* La$_{4}$Ir$_{2}$O$_{9}$ in P321, (10$\bar{1}$2) face: DFT (r2SCAN) (remark: may be polar) surface energy σ 1.13 J m⁻²
* ScAuPb in F-43m, (100) surface: DFT (r2SCAN) surface energy σ 1.12 J m⁻²
* MgTaN$_{2}$ in I4$_{1}$/amd, (001) face: DFT (r2SCAN) surface energy σ 1.34 J m⁻²
* Zn3Se2S in Cmc21, (310) surface: r2SCAN+rVV10 surface energy σ 0.55 J m⁻²